Simulation summary

Compound, Case, Functional, Remark, Result
"thermally activated atomic layer deposition of TiAl on (110)-oriented, aluminum-terminated gamma TiAl via a TiBr₄–Al(C₂H₅)₃ pulse sequence", "doses: 10 Pa for 2 s then 100 Pa for 10 s, with 5 s purges", a mean-field microkinetic model on r2SCAN+rVV10//rev-vdW-DF2 (worse than guessing on published processes), "this model missed its lab check; saturation is unsure, as dense layers rebuild the surface; the slab's lower magnetic state isn't used; etching, with solid C favoured; that may be false, as this functional puts deposition too far uphill; the amount may depend on the film's assumed reach; the co-reactant alone keeps depositing its own metal; etching may be this functional's error", net Al growth per cycle (400 °C) -7.5 atoms/nm²; net Ti growth per cycle (400 °C) -7.5 atoms/nm²
"three-step thermal ALD of Al₃Ta with TaCl₅, Al(CH₃)₂Cl and H₂ pulses, in that order, on Al-terminated Al₃Ta(110)", "doses: 10 Pa for 2 s then 100 Pa for 10 s then 100 Pa for 10 s, with 5 s purges", a mean-field microkinetic model on r2SCAN+rVV10//rev-vdW-DF2 (worse than guessing on published processes), "this model missed its lab check; saturation is unsure, as dense layers rebuild the surface; the cycles deposit an excess of the co-reactant's metal, off the film's composition, with solid C favoured; the amount may depend on the film's assumed reach; the co-reactant alone keeps depositing its own metal", net Al growth per cycle (400 °C) 100 atoms/nm²; net Ta growth per cycle (400 °C) 5.5 atoms/nm²
"thermal ALD of Al3Sc on Al/Sc-terminated Al3Sc(111) from ScCp2Cl, then Al(CH3CH(CH2)CH3)3", "doses: 10 Pa for 2 s then 100 Pa for 10 s, with 5 s purges", a mean-field microkinetic model on optB88-vdW//rev-vdW-DF2 (worse than guessing on published processes), "this model missed its lab check; the model has no sink for the precursor's carbon, so any that stays limits growth; the cycles deposit an excess of the co-reactant's metal, with solid Al4C3 favoured; the co-reactant alone keeps depositing its own metal", net Al growth per cycle (200 °C) 200 atoms/nm²; net Sc growth per cycle (200 °C) 0.00 atoms/nm²
"three-step thermal ALD of Al₃Ti with TiI₄, Al(CH₃)₂Cl and H₂ pulses, in that order, on Al-terminated Al₃Ti(110)", "doses: 10 Pa for 2 s then 100 Pa for 10 s then 100 Pa for 10 s, with 5 s purges", a mean-field microkinetic model on r2SCAN+rVV10//rev-vdW-DF2 (worse than guessing on published processes), "this model missed its lab check; saturation is unsure, as dense layers rebuild the surface; etching, with solid C favoured; that may be false, as this functional puts deposition too far uphill; the amount may depend on the film's assumed reach; the co-reactant alone keeps depositing its own metal", net Al growth per cycle (300 °C) -7.0 atoms/nm²; net Ti growth per cycle (300 °C) -2.3 atoms/nm²
"IrAl film grown by thermal ALD from successive Ir(CH₂CHCH₂)₃, Al(CH₃)₃ and H₂ exposures, in that order, on Al/Ir-terminated IrAl(110)", "doses: 10 Pa for 2 s then 100 Pa for 10 s then 100 Pa for 10 s, with 5 s purges", a mean-field microkinetic model on rev-vdW-DF2 (worse than guessing on published processes), "this model missed its lab check; the model has no sink for the precursor's carbon, so any that stays limits growth; no growth of IrAl, with solid C favoured; that may be false, as this functional puts deposition too far uphill", net Al growth per cycle (100 °C) 0.00 atoms/nm²; net Ir growth per cycle (100 °C) 0.00 atoms/nm²
"thermal ALD of RhAl on Al/Rh-terminated RhAl(110) from Rh(Me-amd)(CO)2, then Al(CH3)3, then H2", "doses: 10 Pa for 2 s then 100 Pa for 10 s then 100 Pa for 10 s, with 5 s purges, Me-amd: N,N'-dimethylacetamidinate", a mean-field microkinetic model on rev-vdW-DF2 (worse than guessing on published processes), "this model missed its lab check; growth from the precursor alone may be false; the precursor already loosens a ligand as it lands; the model has no sink for the precursor's carbon, so any that stays limits growth; by-products leave only because the model's crowding weakens their binding; unlimited, CVD-like growth from an endless supply of gas, off the film's composition, with solid C favoured", net Al growth per cycle (400 °C) 1800 atoms/nm²; net Rh growth per cycle (400 °C) 48000 atoms/nm²
"thermal ALD of NiAl on Al/Ni-terminated NiAl(110) from Ni(tmeda)Cl2, then AlCl3, then H2", "doses: 10 Pa for 2 s then 100 Pa for 10 s then 100 Pa for 10 s, with 5 s purges, tmeda: tetramethylethylenediamine", a mean-field microkinetic model on RPBE//rev-vdW-DF2 (worse than guessing on published processes), "this model missed its lab check; the model has no sink for the precursor's carbon, so any that stays limits growth; the precursor may be bound too weakly, as this method favours another spin; no growth of NiAl; that may be false, as this functional puts deposition too far uphill; not yet steady", net Al growth per cycle (200 °C) 0.00 atoms/nm²; net Ni growth per cycle (200 °C) 0.0050 atoms/nm²; net Al growth per cycle (300 °C) -0.013 atoms/nm²; net Ni growth per cycle (300 °C) 0.012 atoms/nm²; net Al growth per cycle (400 °C) 0.014 atoms/nm²; net Ni growth per cycle (400 °C) 0.048 atoms/nm²
"thermal ALD of CuAl2 on Al-terminated θ-CuAl2(001) from Cu(P(CH3)3)(acac), then Al(C2H5)3", "doses: 10 Pa for 2 s then 100 Pa for 10 s, with 5 s purges, acac: acetylacetonate", a mean-field microkinetic model on RPBE//rev-vdW-DF2 (worse than guessing on published processes), "this model missed its lab check; the precursor already loosens a ligand as it lands; the model has no sink for the precursor's carbon, so any that stays limits growth; saturation is unsure, as dense layers rebuild the surface; no growth of CuAl2, with solid Al2O3 favoured; that may be false, as this functional puts deposition too far uphill; not yet steady", net Al growth per cycle (400 °C) 0.0081 atoms/nm²; net Cu growth per cycle (400 °C) 0.00 atoms/nm²
Co(iPr-DAD)2/Al(CH₃)₃/H₂ thermal ALD process for CoAl on Al/Co-terminated CoAl(110), "doses: 10 Pa for 2 s then 100 Pa for 10 s then 100 Pa for 10 s, with 5 s purges, iPr-dad: 1,4-diisopropyl-1,4-diazabutadiene", a mean-field microkinetic model on r2SCAN+rVV10//rev-vdW-DF2 (worse than guessing on published processes), "this model missed its lab check; the model has no sink for the precursor's carbon, so any that stays limits growth; the slab's lower magnetic state isn't used; the cycles deposit an excess of the co-reactant's metal, with solid Al4C3 favoured", net Al growth per cycle (300 °C) 1.5 atoms/nm²; net Co growth per cycle (300 °C) 0.00 atoms/nm²
"thermal ALD of RuAl on Al-terminated RuAl(100) from Ru(chd)(CO)3, then Al(CH3)3", "doses: 10 Pa for 2 s then 100 Pa for 10 s, with 5 s purges, chd: 1,3-cyclohexadiene", a mean-field microkinetic model on rev-vdW-DF2 (worse than guessing on published processes), "this model missed its lab check; growth from the precursor alone may be false; the model has no sink for the precursor's carbon, so any that stays limits growth; no growth of RuAl, with solid C favoured; that may be false, as this functional puts deposition too far uphill", net Al growth per cycle (100 °C) 0.00 atoms/nm²; net Ru growth per cycle (100 °C) 0.00 atoms/nm²